Calculated properties

compound	symmetry	lab value	functional	result
WSb2O6	P2_1	WSb2O6 (tungstibite, P21212): refractive index = 2.4 (single crystal, at 589 nm, middle principal value)	r2SCAN shifted to the HSE06 gap	refractive index for 589 nm light polarised parallel to the b-axis 2.28; refractive index at 589 nm in a direction 26° from the a axis 2.41; n(589 nm) at 19° from c 2.56
LaPt2Al2	P4/nmm	-	r²SCAN	real part ε1 of the complex permittivity for 633 nm light -7.6; imaginary relative permittivity (2nk) at 633 nm 12